Calculated properties

tetragonal Sc₇GaN₈ [P4/mmm, No. 123] by HSE06 hybrid DFT → crystallographic density Dx 4.641 g cm⁻³, mean nearest-neighbor separation 2.195 Å, cell length a 3.161 Å, cell parameter along the c axis 17.78 Å, mean distance between the gallium site and the 6 closest atoms 2.201 Å
rhombohedral Na₂SiTeO₆ [R3, No. 146] by r2SCAN meta-GGA (remark: without LO-TO splitting) → maximum zone-center phonon frequency (no LO-TO splitting) 746 cm-1